{"formula": "monoclinic Al3B3N5Sb", "sg": "Cm", "xc": "rev-vdW-DF2", "mean atomic volume [Å³/atom]": 14.9}